DFT results

With LAK, we obtain for Hf2NbSe3Te3 [P3m1] ((0001) in-plane biaxial strain of +2%) a density of states within about 0.2 eV of the Fermi level of 0.425 states/eV per atom.
Calculations on ZrTi2PdSi4 [Pm] ((010) in-plane biaxial strain of +1.6%) with DFT-PBEsol yield a density of states within about 0.2 eV of the Fermi level of 0.447 states/eV per atom, an energy relative to the unstrained cell of 4.961 meV/atom and a mean in-plane stress, positive in tension of 3.274 GPa.
With DFT-HSE06, we obtain for Au6InSb [Pmm2] (+3% uniaxial strain along [100], other dimensions held) (remark: doubtful: the k-mesh, or the interpolation on it, may be too coarse) a density of states within about 0.2 eV of the Fermi level of 0.266 states/eV per atom.
With DFT (LDA), we obtain for Hf2Mn3Co [R-3m] a density of states within about 0.2 eV of the Fermi level of 1.363 states/eV per atom, a spin polarisation near the Fermi level of -10.18 % and a largest spin moment on one atom of 0.242 μB.
With DFT-r2SCAN, we obtain for Sn4C5 [C2/m] (lattice fixed to that of Sn4N5) a density of states within about 0.2 eV of the Fermi level of 0.528 states/eV per atom.
With SCAN, we obtain for YScAu2Cd2 [P4/mmm] (under biaxial strain of +3% in the (110) plane, other dimensions fixed) a density of states within about 0.2 eV of the Fermi level of 0.464 states/eV per atom.
Calculations on BeHg3STe3 [R3m] with rVV10 yield a density of states within about 0.2 eV of the Fermi level of 0.060 states/eV per atom.
With DFT-PBEsol, we obtain for Ca2Ir2Pb [Immm] a density of states within about 0.2 eV of the Fermi level of 0.531 states/eV per atom.
Calculations on Y2CoReCSi2 [Cm] (lattice fixed to that of Y2CoMnCSi2) with DFT-PBEsol yield a density of states within about 0.2 eV of the Fermi level of 0.442 states/eV per atom.
With DFT-HSE06, we obtain for CaIn2Bi [P4/mmm] a density of states within about 0.2 eV of the Fermi level of 0.394 states/eV per atom, an elastic constant C11 of 47.97 GPa, an elastic constant C12 of 37.21 GPa, an elastic constant C13 of 31.20 GPa, an elastic constant C33 of 42.19 GPa and an elastic constant C44 of 13.54 GPa.
With r2SCAN+rVV10, we obtain for Sc2O [P-3m1] a density of states within about 0.2 eV of the Fermi level of 0.896 states/eV per atom and a mean Fermi velocity of 2.722 10⁵ m/s.
Calculations on Mg2RuCu [P4/mmm] (+1% biaxial strain in the (110) plane) with DFT-HSE06 yield a density of states within about 0.2 eV of the Fermi level of 0.314 states/eV per atom, a mean Fermi velocity of 5.901 10⁵ m/s, an energy relative to the unstrained cell of 1.662 meV/atom and a mean in-plane stress, positive in tension of 1.768 GPa.
Calculations on IrSnSe4 [P2/m] with BEEF-vdW yield a density of states within about 0.2 eV of the Fermi level of 0.482 states/eV per atom.
With DFT-PBEsol, we obtain for Cu3BiS4 [P-43m] a density of states within about 0.2 eV of the Fermi level of 0.610 states/eV per atom.
With DFT-PBEsol, we obtain for Ca2ZnIn2 [C2/m] a density of states within about 0.2 eV of the Fermi level of 0.564 states/eV per atom.
With DFT-r2SCAN, we obtain for Hf4C2AsSe [P-6m2] (-1.5% biaxial strain in the (0001) plane) a density of states within about 0.2 eV of the Fermi level of 0.288 states/eV per atom, an energy relative to the unstrained cell of 7.647 meV/atom and a mean in-plane stress, positive in tension of -5.148 GPa.